CdMg2S2Se (space group #160), at 8 GPa by DFT-HSE06 (remark: without LO-TO splitting) => ω_max(Γ) 395 cm^-1
baddeleyite-type HfO2 by DFT-HSE06 => calculated bandgap 5.66 eV [experiment: band gap 5.8 eV (monoclinic)]
Ca2FeCo3Si2P2 (space group C2), -2.4% biaxial strain in the (001) plane by DFT-PBEsol (remark: without LO-TO splitting) => ω_max(Γ) 433 cm^-1
InGaBSb3 (space group #9) by DFT-r2SCAN (remark: without LO-TO splitting) => ω_max(Γ) 522 cm^-1
CsRbK2S2 (space group P4mm) by DFT-r2SCAN => calculated bandgap 2.72 eV
Hf2TiTe6 (space group #164) by r²SCAN+D3(BJ)-ATM => average volume per atom 29.8 Å³ per atom
KAuS2 (space group #127) by SCAN => average volume per atom 24.5 Å³ per atom
Co7Ge (space group Fm-3m) by MACE-MPA-0 (machine-learned potential) => formation energy -0.01 eV per atom